- Sc2O3 (amorphous), one H2 molecule, at one cell's bottleneck, in a ring of 4 Sc and 4 O atoms, centred 1.4 Å from the nearest atom of the undisturbed glass, closest contact H to O 1.59 Å: r²SCAN+rVV10 (remark: a learned potential made the glass; bonds of the glass change; for the intact gas, which may also react with the glass; a lower path may be missing) length of the diffusive jump over the energy barrier 5.0 Å, largest shift in position of a glass atom from before to after the hop 0.3 Å, ΔE‡ for that one hop from the shallower to the deeper site (coarser settings) 1.19 eV, ΔE‡ for that one hop from the deeper to the shallower site (coarser settings) 1.27 eV
- Si4O5N2 (amorphous), one H2O molecule, at one cell's bottleneck, in a ring of 7 Si, 3 N and 4 O atoms, centred 2.07 Å from the nearest atom of the undisturbed glass, closest contact H to O 1.73 Å: r²SCAN+rVV10 (remark: a learned potential made the glass; for the intact gas, which may also react with the glass; a lower path may be missing) length of the diffusive jump over the energy barrier 2.6 Å, largest shift in position of a glass atom from before to after the hop 0.6 Å, ΔE‡ for that one hop from the shallower to the deeper site (coarser settings) 0.39 eV, ΔE‡ for that one hop from the deeper to the shallower site (coarser settings) 1.42 eV
- Na2Si2O5 (amorphous), one He atom, at one cell's bottleneck, in a ring of 3 Na, 2 Si and 5 O atoms, centred 1.96 Å from the nearest atom of the undisturbed glass, closest contact He to Na 2.12 Å: r²SCAN+rVV10 (remark: a learned potential made the glass) length of the diffusive jump over the energy barrier 5.0 Å, largest shift in position of a glass atom from before to after the hop 0.1 Å, ΔE‡ for that one hop from the shallower to the deeper site (coarser settings) 0.41 eV, ΔE‡ for that one hop from the deeper to the shallower site (coarser settings) 0.44 eV
- GeO2 (amorphous), one NH3 molecule, at one cell's bottleneck, in a ring of 11 Ge and 11 O atoms, centred 2.21 Å from the nearest atom of the undisturbed glass, closest contact H to O 1.84 Å: r²SCAN+rVV10 (remark: a learned potential made the glass; a lower path may be missing) length of the diffusive jump over the energy barrier 2.4 Å, largest shift in position of a glass atom from before to after the hop 0.6 Å, ΔE‡ for that one hop from the shallower to the deeper site (coarser settings) 0.38 eV, ΔE‡ for that one hop from the deeper to the shallower site (coarser settings) 0.44 eV
- Si-rich a-SiN:H with 13 at.% H (Si52N56H16 model), one He atom, at one cell's bottleneck, in a ring of 5 Si and 5 N atoms, centred 1.08 Å from the nearest atom of the undisturbed glass, closest contact He to H 1.72 Å: r²SCAN+rVV10 (remark: the glass is a bond-switching model) length of the diffusive jump over the energy barrier 5.3 Å, largest shift in position of a glass atom from before to after the hop 0.2 Å, ΔE‡ for that one hop from the shallower to the deeper site (coarser settings) 0.20 eV, ΔE‡ for that one hop from the deeper to the shallower site (coarser settings) 1.71 eV
- borosilicate glass (BSG) with 4 B atoms per 15 Si atoms (Si30B8O72 cell), one CO2 molecule, at one cell's bottleneck, in a ring of 6 Si, 2 B and 8 O atoms, centred 1.98 Å from the nearest atom of the undisturbed glass, closest contact C to O 2.32 Å: r²SCAN+rVV10 (remark: the glass is a bond-switching model) length of the diffusive jump over the energy barrier 3.9 Å, largest shift in position of a glass atom from before to after the hop 0.6 Å, ΔE‡ for that one hop from the shallower to the deeper site (coarser settings) 0.45 eV, ΔE‡ for that one hop from the deeper to the shallower site (coarser settings) 0.90 eV
- GeSe2 (amorphous), one He atom, at one cell's bottleneck, in a ring of 10 Ge and 10 Se atoms, centred 2.5 Å from the nearest atom of the undisturbed glass, closest contact He to Se 2.70 Å: r²SCAN+rVV10 (remark: a learned potential made the glass) length of the diffusive jump over the energy barrier 6.6 Å, largest shift in position of a glass atom from before to after the hop 0.1 Å, ΔE‡ for that one hop from the shallower to the deeper site (coarser settings) 0.22 eV, ΔE‡ for that one hop from the deeper to the shallower site (coarser settings) 0.23 eV
- GeS2 (amorphous), one CO molecule, at one cell's bottleneck, centred 2.46 Å from the nearest atom of the undisturbed glass, closest contact O to S 3.00 Å: r²SCAN+rVV10 (remark: a learned potential made the glass) length of the diffusive jump over the energy barrier 6.3 Å, largest shift in position of a glass atom from before to after the hop 0.5 Å, ΔE‡ for that one hop from the shallower to the deeper site (coarser settings) 0.42 eV, ΔE‡ for that one hop from the deeper to the shallower site (coarser settings) 0.52 eV
- organosilicate glass (SiCOH) with one methyl group to each Si (modelled as Si22C22O33H66), one Kr atom, at one cell's bottleneck, centred 1.96 Å from the nearest atom of the undisturbed glass, closest contact Kr to H 2.66 Å: r²SCAN+rVV10 (remark: the glass is a bond-switching model) length of the diffusive jump over the energy barrier 6.1 Å, largest shift in position of a glass atom from before to after the hop 1.9 Å, ΔE‡ for that one hop from the shallower to the deeper site (coarser settings) 0.52 eV, ΔE‡ for that one hop from the deeper to the shallower site (coarser settings) 0.87 eV
- fluorosilicate glass (SiOF) with 7% F (modelled as Si36F8O68), one Kr atom, at one cell's bottleneck, in a ring of 10 Si and 10 O atoms, centred 1.65 Å from the nearest atom of the undisturbed glass, closest contact Kr to F 2.71 Å: r²SCAN+rVV10 (remark: the glass is a bond-switching model) length of the diffusive jump over the energy barrier 2.8 Å, largest shift in position of a glass atom from before to after the hop 1.5 Å, ΔE‡ for that one hop from the shallower to the deeper site (coarser settings) 0.15 eV, ΔE‡ for that one hop from the deeper to the shallower site (coarser settings) 0.38 eV